First-principles data

## Zn2Ti3O(001) surface (space group P4132), 10.1 Å thick film
PET-MAD-S 1.6 (machine-learned potential) results
specific surface energy: 2.20 J/m2

## CaNi2Ga2 (space group P4/nmm), (100) surface, 6.2 Å film
WC results
specific surface energy: 1.41 J/m2

## GaHf5(010) surface (space group Cmmm), 19.6 Å thick film
SCAN+rVV10 results
remark: doubtful: it includes the strain energy of another functional's geometry
specific surface energy: 2.21 J/m2

## CoIr(10-10) surface (space group P-3m1), 6.9 Å thick film
HSE06 results
remark: doubtful: it includes the strain energy of another functional's geometry
specific surface energy: 2.24 J/m2

## Pd6SnTe2 (space group P-62m), (10-10) surface, 6.4 Å film
PBEsol results
specific surface energy: 0.88 J/m2

## ScBiS3 (space group P21/m), (100) surface, 12.2 Å film
BEEF-vdW results
remark: doubtful: it includes the strain energy of another functional's geometry
specific surface energy: 0.56 J/m2

## AgPd2Mg7(11-20) surface (space group P3m1), 9.2 Å thick film
r2SCAN+rVV10 results
remark: doubtful: it includes the strain energy of another functional's geometry
specific surface energy: 0.84 J/m2

## LaRhNP (space group P4/nmm), (100) surface, 7.8 Å film
PET-MAD-S 1.6 (machine-learned potential) results
specific surface energy: 1.42 J/m2

## AuV8(101) surface (space group I4/mmm), 5.8 Å thick film
PET-OMat-S (machine-learned potential) results
specific surface energy: 2.42 J/m2

## Sn3Pd2(0001) surface (space group P63/mmc), 19.5 Å thick film
PET-OMat-S (machine-learned potential) results
specific surface energy: 0.62 J/m2

## MgPd6Ag5 (space group Cmmm), (010) surface, 6.0 Å film
r²SCAN results
specific surface energy: 1.31 J/m2

## CrRuO4(010) surface (space group Cmmm), 9.6 Å thick film
mBEEF results
remark: doubtful: it includes the strain energy of another functional's geometry
specific surface energy: 0.83 J/m2